Computed values

reaction TiCpCl3(g) + 7/2 SiH2Cl2(g) → TiSi2(s) + 3/2 SiCl2(g) + 5/2 C2H2(g) + 7 HCl(g) by RPBE//rev-vdW-DF2 (remark: this method missed its lab check, putting depositions too far uphill) -> reaction energy (electronic) 12.54 eV, reaction free energy at 200 °C with each gas at 1 bar 7.70 eV, reaction free energy at 300 °C with each gas at 1 bar 6.79 eV, reaction free energy at 400 °C with each gas at 1 bar 5.87 eV
reaction 1/2 [Cu(Me-amd)]2(g) + 1/4 O3(g) → Cu(s) + 3/4 HMe-amd(g) + 1/4 CH3NC(CH3)NCO(g) + 1/4 O2(g), HMe-amd: N,N'-dimethylacetamidine, Me-amd: N,N'-dimethylacetamidinate by r2SCAN+rVV10//rev-vdW-DF2 (remark: this method missed its lab check, putting depositions too far uphill) -> reaction energy (electronic) -1.37 eV, reaction free energy at 200 °C with each gas at 1 bar -1.85 eV, reaction free energy at 300 °C with each gas at 1 bar -1.94 eV, reaction free energy at 400 °C with each gas at 1 bar -2.04 eV
reaction Pt(CH3)3Cp(g) + 2 CH3CH2OH(g) → Pt(s) + CpH(g) + 2 CH3CHO(g) + 3 CH4(g) by RPBE//rev-vdW-DF2 (remark: this method missed its lab check, putting depositions too far uphill) -> reaction energy (electronic) -2.04 eV, reaction free energy at 200 °C with each gas at 1 bar -4.24 eV, reaction free energy at 300 °C with each gas at 1 bar -4.63 eV, reaction free energy at 400 °C with each gas at 1 bar -5.01 eV
the reaction Ni(EtCp)2(g) + 39/5 H2(g) → Ni(s) + 28/5 C2H4(g) + 14/5 CH4(g) by rev-vdW-DF2 (remark: this method missed its lab check, putting depositions too far uphill) -> reaction energy (electronic) -1.94 eV, reaction free energy at 200 °C with each gas at 1 bar -1.69 eV, reaction free energy at 300 °C with each gas at 1 bar -1.84 eV, reaction free energy at 400 °C with each gas at 1 bar -1.95 eV
reaction of gaseous TaF5 with 13/4 SiH2Cl2(g) to give solid TaSi2, 5/4 SiF4(g) and 13/2 HCl(g) by optB88-vdW//rev-vdW-DF2 (remark: this method missed its lab check, putting depositions too far uphill) -> reaction energy (electronic) 2.99 eV, reaction free energy at 200 °C with each gas at 1 bar 1.14 eV, reaction free energy at 300 °C with each gas at 1 bar 0.77 eV, reaction free energy at 400 °C with each gas at 1 bar 0.40 eV
the reaction MoF5(g) + 13/4 SiH3N(CH3)2(g) → MoSi2(s) + 5/4 SiF4(g) + 13/4 HN(CH3)2(g) + 13/4 H2(g) by r2SCAN+rVV10//rev-vdW-DF2 (remark: this method missed its lab check, putting depositions too far uphill) -> reaction energy (electronic) -7.07 eV, reaction free energy at 200 °C with each gas at 1 bar -8.44 eV, reaction free energy at 300 °C with each gas at 1 bar -8.74 eV, reaction free energy at 400 °C with each gas at 1 bar -9.05 eV
reaction Ir(hfac)(CO)2(g) + 15/2 H2O2(g) → Ir(s) + 7 CO2(g) + 5 H2O(g) + 6 HF(g), hfac: hexafluoroacetylacetonate by rev-vdW-DF2 (remark: this method missed its lab check, putting depositions too far uphill) -> reaction energy (electronic) -26.09 eV, reaction free energy at 200 °C with each gas at 1 bar -32.67 eV, reaction free energy at 300 °C with each gas at 1 bar -33.95 eV, reaction free energy at 400 °C with each gas at 1 bar -35.23 eV
reaction 5 TiCpCl3(g) + 31/4 Si3H8(g) → Ti5Si3(s) + 5 cyclo[CH(SiH3)CHCHCHCH](g) + 15/2 SiCl2(g) + 8 H2(g) + 31/4 SiH4(g) by r2SCAN+rVV10//rev-vdW-DF2 (remark: this method missed its lab check, putting depositions too far uphill) -> reaction energy (electronic) 17.99 eV, reaction free energy at 200 °C with each gas at 1 bar 8.30 eV, reaction free energy at 300 °C with each gas at 1 bar 6.51 eV, reaction free energy at 400 °C with each gas at 1 bar 4.75 eV